Cl(ads) on Mo(110) predosed with Si to 14.3 atoms per nm², 1.12 nm² cell by rev-vdW-DF2 -> net Bader charge on the adsorbate -0.73 e, work function change on adsorption -0.02 eV, highest harmonic wavenumber of the adsorbate 311 cm-1
amorphous Si$_{3}$N$_{4}$ with 4.3×10¹⁴ cm⁻² NH$_{2}$ and 4.3×10¹⁴ cm⁻² NH, reaction AlH3(NMe3) → AlH3* + NMe3 (AlH3(NMe3) = trihydrido(trimethylamine)aluminium), 1.16 nm² cell, gas at 10 Pa by transition-state theory on rev-vdW-DF2//r2SCAN+rVV10 (remark: not checked against measurements; its edge-sharing tetrahedra may be unusually reactive; one patch of a glass that a learned potential made; the slab has a lower form) -> Arrhenius activation energy of desorption of the gaseous product (250 °C) 0.39 eV, log10 of the rate constant of desorption of the gaseous product in s⁻¹ (250 °C) 12.0
amorphous phase of In-Ga-Zn-O with 2:1:1 cation stoichiometry, Ga atom (bonded to 5 O; 3.88 Å from the defect) at an O vacancy holding two H (charge +2; as one H on metal and a hydroxyl; the missing O was bonded to 1 In, 1 Ga and 2 Zn; nearest metals In at 1.8 Å, Zn at 2.0 Å, Zn at 2.2 Å, Ga at 2.4 Å and Zn at 3.6 Å) by r²SCAN (remark: such values missed their lab check; a learned potential made the glass) -> quadrupole coupling C_Q of ⁷¹Ga 15.0 MHz, field-gradient asymmetry η 0.48
OH-terminated m-HfO$_{2}$($\bar{1}$11) (terminal OH: 2.3 nm⁻², bridging OH: 2.3 nm⁻²), C atom (bonded to H, 2 C and Co; one of 5 alike) of intact adsorbed CoCp(CO)2, coverage 0.76 per nm² by HSE06 ΔSCF on r2SCAN+rVV10 geometries (remark: not checked against measurements; a bond of the surface opens; less sure, as electrons probably drifted into a level that the hole pulls down) -> core-level C 1s binding-energy shift (relative to C bonded to H, 2 C and Co in gaseous CoCp(CO)2) -1.05 eV
N2H4 adsorbed on bare CoSi2(111), ending in a Si-Co-Si trilayer, coverage 0.91 per nm², intact by rev-vdW-DF2 (remark: not checked against measurements) -> adsorption energy (negative if bound) -1.28 eV
[SiO$_{2}$(C$_{6}$H$_{5}$O)(OH)]²⁻ dianion in the aqueous phase, tetrahedral, singlet, ligand bound by 1 phenolic O; ligand, in any protonation state: phenolate by ωB97M-V/SMD//B3LYP-D4 with 12 explicit outer waters -> total intrinsic atomic orbital charge on the outer waters -0.64 e
tungsten substituting for gallium together with added hydrogen near the amorphous HfO$_{2}$/amorphous InGa$_{3}$Zn$_{2}$O$_{8}$ interface, 1.5 Å into the amorphous InGa3Zn2O8 from interface 1 by r²SCAN (remark: one site in one model; includes a wider rearrangement of the stack; binding against interstitial H probably comes from the glass's unlike sites, not an attraction; not checked against measurements) -> binding energy (positive if bound) relative to interstitial H 4.9 Å into the amorphous InGa3Zn2O8 (Fermi level at mid-gap of amorphous InGa3Zn2O8) 0.88 eV
Cu [#225], substitutional beryllium (BeCu) by GGA-PBEsol (remark: this method missed its lab check) -> relaxation volume -2.8 Å³, slope of the formation energy with tensile biaxial strain in the (111) plane 37 meV/%, slope of the formation energy with tensile strain under uniaxial stress along [100] 5 meV/%
gas-phase dissociative ionization e⁻ + PPhCl2 → PCl2 + Ph⁺ + 2 e⁻ by r2SCAN-D4//ωB97X-D3(BJ) (remark: not checked against measurements) -> thermochemical threshold energy at 0 K 11.34 eV
clean monoclinic ZrO$_{2}$($\bar{1}$11) slab, surface Zr atom (bonded to 6 O, and to N of the adsorbate; 0.9 Å below the adsorbate-free surface's top heavy atom; one of 2 alike) beside intact adsorbed HfCp(NMe2)3, coverage 0.75 per nm² by r2SCAN ΔSCF on r2SCAN+rVV10 geometries (remark: its lab check passed, but had no case like this; its calibration, in a metal, may not carry over; less sure for a transition metal in a compound) -> core-level Zr 3d5/2 binding energy (from the vacuum level of the adsorbate-free surface, calibrated to one measured line) 186.43 eV
isolated neutral Ni–Tc atom pair, lowest electronic state found, classical scattering by the repulsive part of the potential, Ni striking Tc at rest, by laboratory energy by scalar-relativistic r2SCAN (remark: not checked against measurements) -> nuclear stopping cross section (at 160 eV) 279 eV Å², nuclear stopping cross section (at 480 eV) 539 eV Å², nuclear stopping cross section (at 1599 eV) 1030 eV Å², nuclear stopping cross section (at 4798 eV) 1670 eV Å²
gaseous PtOF2, name: difluorooxoplatinum by ωB97X-D3(BJ) -> Hirshfeld charge on the Pt atom 0.71 e, Hirshfeld charge on the O atom -0.11 e, Hirshfeld charge on each F atom -0.30 e, Hirshfeld spin population on the Pt atom 0.86, Hirshfeld spin population on the O atom 0.99, Hirshfeld spin population on each F atom 0.07
zinc-blende GaSb, aluminum substitutional on gallium (AlGa), neutral, 1e20 defects/cm³ by PBEsol (partly with r2SCAN force constants) + T-matrix and Boltzmann transport (remark: the same calculation in r2SCAN missed its lab check; the host's gap nearly or wholly closes in this functional) -> mean phonon-defect scattering rate from the mass change alone (0.5 THz) 0.0084 ns⁻¹, mean phonon-defect scattering rate from the mass change alone (1 THz) 0.20 ns⁻¹, mean phonon-defect scattering rate from the mass change alone (1.5 THz) 3.3 ns⁻¹, mean phonon-defect scattering rate from the mass change alone (2 THz) 8.3 ns⁻¹, mean phonon-defect scattering rate from the mass change alone (3 THz) 1.3 ns⁻¹
oxygen vacancy in amorphous indium–gallium–zinc oxide (In:Ga:Zn atomic ratio 3:2:1), 174-atom sample no. 5 by HSE06 (relaxed in HSE06) + transition-state theory with r2SCAN prefactors (remark: a learned potential made the glass; not checked against measurements) -> log10 of the defect's diffusivity in cm²/s (at 100 °C, Fermi level at the conduction band minimum, with trapping at charge 0) -19.3, log10 of the defect's diffusivity in cm²/s (at 200 °C, Fermi level at the conduction band minimum, with trapping at charge 0) -15.5, log10 of the defect's diffusivity in cm²/s (at 300 °C, Fermi level at the conduction band minimum, with trapping at charge 0) -13.0, log10 of the defect's diffusivity in cm²/s (at 400 °C, Fermi level at the conduction band minimum, with trapping at charge 0) -11.2
gas-phase dissociation ZrCl4(PMe3) → ZrCl3(PMe3) + Cl by B2GP-PLYP-D3(BJ)//ωB97X-D3(BJ) (remark: not checked against measurements) -> bond dissociation energy at 0 K 4.76 eV
amorphous InGaZnO$_{4}$ with 6.9 OH groups/nm², surface Ga atom (bonded to 5 O; 2.7 Å below the adsorbate-free surface's top heavy atom) beside intact adsorbed AlCl3, coverage 0.86 per nm² by PBEsol ΔSCF on r2SCAN+rVV10 geometries (remark: its lab check passed, but had no case like this; one small patch, and a learned potential made the glass; the surface is metastable, as it has a lower form; a bond of the surface opens) -> core-level Ga 2p3/2 binding-energy shift (relative to the substrate's own line) 0.54 eV
amorphous In-Zn oxide (In:Zn = 1:2), In atom (neighbours O at 2.03, 2.15, 2.23 and 2.23 Å; H at 1.79 Å; nearest metal Zn at 2.87 Å; 1.79 Å from the defect) at an O vacancy holding one H (charge -1; as H on metal; the missing O was bonded to 4 In; nearest metals In at 1.9 Å, In at 2.2 Å, In at 2.3 Å, In at 2.7 Å and Zn at 2.9 Å) by LAK on r2SCAN geometries (remark: such values missed their lab check, which had only other elements; a learned potential made the glass; it may ionize in a larger cell; metals trap two of the electrons, and in HSE06 such forms are almost never as stable as charge +1) -> quadrupole coupling C_Q of ¹¹⁵In -320 MHz, field-gradient asymmetry η 0.73
GaF$_{3}$(01$\bar{1}$2) slab at its fivefold-coordinated site, reaction Ga(acac)2* + F* + Hacac(g) → Ga(acac)3* + HF(g) at a top Ga atom (originally bonded to 5 F), 2.01 nm² cell by ωB97M-V//r2SCAN+rVV10 (remark: not checked against measurements; a state may be metastable) -> reaction energy of the ligand's uptake 0.98 eV
a Ga dangling bond (backed by three N) near the interface of Al2O3 on Al0.25Ga0.75N(0001), 0.9 Å into the Al0.25Ga0.75N from interface 1, the Ga face, (0001), of Al0.25Ga0.75N against Al2O3, total charge 0, reaction: Ga• + NH3 → Ga-NH2 + H by HSE (remark: one path at one site in one model; the released atom ends up bonded, not free; not checked against measurements) -> reverse barrier 0.40 eV
dissociative electron attachment to gas-phase FeH$_{2}$(CO)$_{2}$ yielding FeH(CO)$_{2}$⁻ + H by CCSD(T)//ωB97X-D3(BJ) (remark: not checked against measurements; some of this molecule's thresholds have a large triples correction) -> thermochemical threshold energy at 0 K 0.78 eV
gaseous SnMeF, name: fluoro(methyl)tin by binary-encounter-Bethe (BEB) theory on Hartree-Fock orbitals with an ωB97M-V threshold (remark: not checked against measurements) -> electron-impact ionization rate coefficient (Maxwellian electrons, kT = 2 eV) 3.3e-16 m³/s, electron-impact ionization rate coefficient (Maxwellian electrons, kT = 3 eV) 2.1e-15 m³/s, electron-impact ionization rate coefficient (Maxwellian electrons, kT = 5 eV) 1.2e-14 m³/s, electron-impact ionization rate coefficient (Maxwellian electrons, kT = 10 eV) 5.7e-14 m³/s
splitting of a free SiOI molecule into neutral SiO and I fragments by ωB97M-V//ωB97X-D3(BJ) (remark: not checked against measurements) -> bond dissociation energy at 0 K 0.35 eV
the product complex of the gas-phase ligand exchange TaBr5 + AlI3 → TaBr4I + AlBrI2, singlet by ωB97X-D3(BJ) -> Ta-Br distance (bond that the reaction breaks) 2.72 Å, Ta-Br Mayer bond order (bond that the reaction breaks) 0.56, Al-I distance (bond that the reaction breaks) 5.66 Å, Al-I Mayer bond order (bond that the reaction breaks) 0.00, Ta-I distance (bond that the reaction forms) 2.59 Å, Ta-I Mayer bond order (bond that the reaction forms) 1.41
amorphous phase of In-Ga-Zn-O with 4:2:3 cation stoichiometry, O atom (bonded to 1 In, 1 Ga and 2 Zn at 1.86 to 2.24 Å), defect-free, quenched sample 2 by r2SCAN with semicore states (remark: such values missed their lab check; a learned potential made the glass) -> quadrupole coupling C_Q of ¹⁷O 3.60 MHz
amorphous InZnO_x (In/Zn = 5/1), In atom (neighbours O at 2.01, 2.07 and 2.17 Å; nearest metal Zn at 3.36 Å; 1.79 Å from the defect) with the most spin in its sphere at an O vacancy (charge +1; the missing O was bonded to 3 In; nearest metals In at 1.8 Å, In at 2.0 Å, In at 2.2 Å, In at 3.6 Å and In at 3.6 Å) by r²SCAN (remark: not checked against measurements; a learned potential made the glass; this method's Ga and In couplings were 30 to 70% too small in two measured radicals; the isotropic part lacks core polarization; this form is never the stable one in HSE06) -> isotropic ¹¹⁵In hyperfine coupling 2552 MHz, principal ¹¹⁵In hyperfine value (smallest in size) 2467 MHz, principal ¹¹⁵In hyperfine value (middle in size) 2468 MHz, principal ¹¹⁵In hyperfine value (largest in size) 2723 MHz
monoclinic (P21/c) Hf0.5Zr0.5O2 with La on 12.5% of the cation sites, Ge on 6.25% of the cation sites and compensating vacancies on 3.12% of the O sites, stress-free, one quasi-random Hf13Zr13La4Ge2O62 cell by r2SCAN+rVV10 -> mean static permittivity (at fixed strain) 20.1, lowest principal static permittivity (at fixed strain) 17.0, middle principal static permittivity (at fixed strain) 21.4, highest principal static permittivity (at fixed strain) 21.9
gas-phase dissociative ionization e⁻ + Si(OH)(OtBu)2 → Si(OtBu)2⁺ + OH + 2 e⁻ by r2SCAN-D4//ωB97X-D3(BJ) (remark: not checked against measurements) -> thermochemical threshold energy at 0 K 11.19 eV
decomposition of SiH$_{3}$SiH* to SiH$_{3}$* + SiH* on the Si-terminated (10$\bar{1}$1) facet of hexagonal-phase MoSi$_{2}$ by rev-vdW-DF2 (remark: not checked against measurements; the surface itself rearranges) -> reaction energy (each species adsorbed separately) -0.45 eV
dissociative ionization of gaseous PS$_{2}$ into PS + S⁺ + 2 e⁻ by electron impact by ωB97M-V//ωB97X-D3(BJ) (remark: not checked against measurements) -> thermochemical threshold energy at 0 K 13.52 eV
HF adsorbed at the bare (110) facet of IrO$_{2}$, coverage 0.83 per nm², reacted: split into F (on Ir) and H (on O), 1 F-H bond opened by r2SCAN+rVV10 (remark: this method missed its lab check; the thin slab distorts) -> reactive adsorption energy from the gas (negative if exothermic) -2.40 eV
near-interface O vacancy at Al$_{2}$O$_{3}$ on cation-terminated In$_{0.5}$Ga$_{0.5}$As(001), 0.0 Å into the amorphous Al2O3 from interface 2, the lower cation-terminated (001) face of In0.5Ga0.5As against Al2O3, at a site bonded to 1 Al + 1 Ga + 1 In, Fermi level at the VBM of In0.5Ga0.5As, against O2 molecules by r²SCAN (remark: one site in one model; a lower structure may be missing; not checked against measurements) -> formation energy (charge +2) 1.83 eV
second transition state of Si-O bond rupture in the wet etching of SiO$_{2}$ by aqueous H$_{2}$PO$_{4}$⁻ (cluster model Si(OH)$_{3}$-OSiH$_{3}$), 3 further explicit waters, etchant at 1 mol/L, associative path; at this point: H transfer by ωB97M-V/SMD//B3LYP-D4 -> Si-O Wiberg bond order (bond to the leaving group) 0.39, intrinsic atomic orbital charge on the central Si 1.87 e, intrinsic atomic orbital charge on the leaving O -0.89 e